Computed values

Calculations on Al(C₂H₅)₃_ads → Al(C₂H₅)₂_ads + C₂H₅_ads on the Al/Co-terminated (110) face of CoAl (areal density of preadsorbed Co = 17.6 nm⁻²) (A = 0.91 nm²) with harmonic transition-state theory on r2SCAN+rVV10//rev-vdW-DF2 (remark: the same calculation in rev-vdW-DF2 missed its lab check on clean surfaces' barriers; the energy of spin polarization is rev-vdW-DF2's; an adsorbed state may be short-lived; it may split as it lands; the barrier may be far too high, as the path may not begin at the reactant's lowest pose; the barrier may be far too high, as the top wasn't joined to the reactant; the barrier may be too low, as DFT didn't follow the whole path; no saddle, as the path falls straight to the products; the slab's lower magnetic state isn't used; may be too fast, as any rise to the separated fragments isn't counted) yield a lg(k_fwd/s⁻¹) at 200 °C of 7.6, a lg(k_fwd/s⁻¹) at 300 °C of 8.2 and a lg(k_fwd/s⁻¹) at 400 °C of 8.6.
With harmonic transition-state theory on optB88-vdW//rev-vdW-DF2, we obtain for the reaction ScCp2Cl* → Sc(cyclo[CCHCHCHCH])CpCl* + H* on Al/Sc-terminated Al3Sc(111) precovered with 10.3 Sc per nm² (2.03 nm² cell) (remark: the same calculation in rev-vdW-DF2 missed its lab check on clean surfaces' barriers; the program warned about an electronic state; an adsorbed state may be short-lived; it may split as it lands; the surface itself rearranges; may be too fast, as any rise to the separated fragments isn't counted) a lg(k_fwd/s⁻¹) at 200 °C of 12.9, a lg(k_fwd/s⁻¹) at 300 °C of 13.0 and a lg(k_fwd/s⁻¹) at 400 °C of 13.1.
Calculations on the step from cyclo[CCH₂CH₂CHCHCHCH₂CH]* and O* (initial state) to cyclo[CCH₂CH₂CCHCH₂CHCH]* and OH* (final state) on the Ir(100) facet with harmonic transition-state theory on RPBE//rev-vdW-DF2 yield a log10(kf/s⁻¹) at 200 °C, per site at unit coverages of 3.6, a log10(kf/s⁻¹) at 300 °C, per site at unit coverages of 5.1, a log10(kf/s⁻¹) at 400 °C, per site at unit coverages of 6.2 and a log10 of the reverse rate constant in s⁻¹ at 300 °C, per site at unit coverages of 3.5.
Calculations on the W(CH₃)₆* → W(CH₃)₅* + CH₃* step on Si-terminated tetragonal-phase WSi₂(112) at a N(CH₃)₂ pre-coverage of 3.2 nm⁻² (A = 1.24 nm²) with harmonic transition-state theory on r2SCAN+rVV10//rev-vdW-DF2 (remark: the same calculation in rev-vdW-DF2 missed its lab check on clean surfaces' barriers; may be too fast, as any rise to the separated fragments isn't counted) yield a lg(k_fwd/s⁻¹) at 200 °C of 8.9, a lg(k_fwd/s⁻¹) at 300 °C of 9.6, a lg(k_fwd/s⁻¹) at 400 °C of 10.0 and a log₁₀ of the reaction probability per gas-surface collision at 300 °C, without blocking by the layer of -1.9.
Calculations on the reaction Ru(C6H6)(chd)* → Ru(cyclo[CH2CHCHCHCHCH])(C6H6)* + H* on Al-terminated RuAl(100) precovered with 14.9 Al per nm² (1.61 nm² cell, chd: 1,3-cyclohexadiene) with harmonic transition-state theory on optB88-vdW//rev-vdW-DF2 (remark: the same calculation in rev-vdW-DF2 missed its lab check on clean surfaces' barriers; the barrier may be too high, as the path starts above the reactants' lowest state; the layer is metastable; the barrier may be too low, as DFT didn't follow the whole path; may be too fast, as any rise to the separated fragments isn't counted) yield a lg(k_fwd/s⁻¹) at 200 °C of 3.3, a lg(k_fwd/s⁻¹) at 300 °C of 4.7, a lg(k_fwd/s⁻¹) at 400 °C of 5.7 and a log10 of the probability of reaction per surface impingement from the gas at 300 °C of -4.3.
With harmonic transition-state theory on optB88-vdW//rev-vdW-DF2, we obtain for the reaction Cu(C2H5)* + H* → Cu* + C2H6* on Al/Cu-terminated θ-CuAl2(101) (remark: the same calculation in rev-vdW-DF2 missed its lab check on barriers) a log10(kf/s⁻¹) at 200 °C, per site at unit coverages of 2.0, a log10(kf/s⁻¹) at 300 °C, per site at unit coverages of 4.1, a log10(kf/s⁻¹) at 400 °C, per site at unit coverages of 5.5 and a log10 of the reverse rate constant in s⁻¹ at 300 °C, per site at unit coverages of -1.0.
With harmonic transition-state theory on RPBE//rev-vdW-DF2, we obtain for the Cl-transfer step from adsorbed RhCl(PF₃) to the Rh(100) surface, RhCl(PF₃)* → Rh(PF₃)* + Cl* a lg(k_fwd/s⁻¹) at 200 °C of 11.0, a lg(k_fwd/s⁻¹) at 300 °C of 11.2 and a lg(k_fwd/s⁻¹) at 400 °C of 11.4.
Calculations on the reaction CH3C(CH2)NC(CH2)NC(CH3)CH3* → CH3C(CH2)NC(CH2)NC(CH2)CH3* + H* on Al/Cu-terminated η2-CuAl(001) (axes b < c < a) with harmonic transition-state theory on r2SCAN+rVV10//rev-vdW-DF2 (remark: the same calculation in rev-vdW-DF2 missed its lab check on barriers) yield a lg(k_fwd/s⁻¹) at 200 °C of 3.0, a lg(k_fwd/s⁻¹) at 300 °C of 4.9, a lg(k_fwd/s⁻¹) at 400 °C of 6.2 and a log10 of the reverse rate constant in s⁻¹ at 300 °C, per site at unit coverages of 4.0.